Calculated properties

1. orthorhombic La2Sb (001) surface (No. 62), 10.5 Å thick film: DFT (PBEsol) work function 2.84 eV